DFT results

With r²SCAN, we obtain for a Ga atom (bonded to 4 O; 3.39 Å from the defect) at an O vacancy (charge +2; the missing O was bonded to 1 In and 2 Zn; nearest metals In at 2.3 Å, Zn at 2.5 Å, Zn at 2.8 Å, Ga at 3.2 Å and Ga at 3.4 Å) in amorphous InGaZnO4 of low density (4.75 g/cm³) (remark: such values missed their lab check; a learned potential made the glass) a ⁷¹Ga QCC (C_Q) of 24.7 MHz and an electric-field-gradient (EFG) asymmetry η of 0.71.